First-principles data

formula	space group	system	method	remark	ω_max(Γ) [1/cm]
RbIrSe2	R-3m	-	DFT-PBEsol	without LO-TO splitting	218
Hf3ZrTi2Au3Cu3	Cmm2	-	CHGNet 0.3.0 (machine-learned potential)	without LO-TO splitting	186
PbHg3SeTe3	R3m	-	DFT-r2SCAN	without LO-TO splitting	145
ordered Mg0.5Hg0.5Te	Pmn2_1	-	DFT-r2SCAN	without LO-TO splitting	231
BaSr2Sc3Sn3H3	R32	-	MACE-MPA-0 (machine-learned potential)	without LO-TO splitting	948
Ta3V3CN2	P3m1	-	DFT-PBEsol	without LO-TO splitting	677
AlBP2	Pmn2_1	+2.25% uniaxial strain along [100]	DFT-PBEsol	without LO-TO splitting	682
ordered In0.5Ga0.5As0.25P0.5Sb0.25	P2	+2% biaxial strain in the (100) plane	MACE-MPA-0 (machine-learned potential)	without LO-TO splitting	304